Calculated properties

## Al2 B1 In1 N4 in P-42m, neutral nitrogen-site vacancy (V_{N}), 32-site supercell, all Δμ = 0 relative to the elemental phases
DFT-r2SCAN results
defect formation energy: 2.7 eV

## Pt2NiAgCu8 in P2/m, neutral Cu vacancy (site 5 of 5), 24-atom cell, from the pure elements
r2SCAN+SOC results
remark: doubtful: it includes the strain energy of another functional's geometry
defect formation energy: 1.4 eV